DFT-PBE predicts that Al3 B1 N4 (P-43m) has a largest normal-mode wavenumber at the simulation cell's Brillouin-zone center of 754.6 cm^-1 and a formation energy referenced to the F-43m phases of BN and AlN of 219.1 meV atom⁻¹. DFT-PBE predicts that an Ag substitutional on Mg (site 3 of 3) in Cd1 Mg3 O6 Zn2 (P3m1) (1 out of 9) has a substitution energy of 6.2 eV. DFT-PBEsol predicts that CsKNaScF6 (Pmmm) (remark: doubtful: it includes the strain energy of another functional's geometry) has a ΔHf of -3.3 eV per atom. RPBE predicts that Pd1 S1 Se1 (P21/c) has a density of states N(E) averaged over approximately EF ± 0.4 eV of 0.225 states/eV per atom. DFT-r2SCAN gives the (11-20) Pt1 Se1 Te1 surface (P3m1) (film 9.8 angstroms in thickness) a theoretical E_gap of 0.0 eV. DFT-PBE predicts that Ag1 P1 Te3 (C2/m) has an average Te nearest-neighbor distance of 2.569 Å. rev-vdW-DF2 gives the (11-20) hexagonal close-packed yttrium surface (film 3.6 angstroms in thickness) a density of states N(E) averaged over approximately EF ± 0.2 eV of 3.314 states/eV per atom. PBE+D3(BJ) gives the (1 0 0) As1 In3 P2 surface (I-4m2) (film 6.4 angstroms in thickness) (remark: doubtful: it includes the strain energy of another functional's geometry) a specific surface energy of 0.8 J/m^2.